First-principles data

Q: What does r2SCAN meta-GGA give for the (0001) surface plane of InLaOP (R-3m) (outermost layer O, subsurface La, from the bulk band edges)?
A: The CBM depth below vacuum is 1.57 eV.

Q: What does HSE06 hybrid DFT give for the (105) surface plane of Cu2HgO4 (I4_1/amd) (outermost layer O, subsurface HgO (out of HgO3), 2 Cu (out of 3 Cu) and HgO3, from the bulk band edges)?
A: The CBM depth below vacuum is 5.34 eV.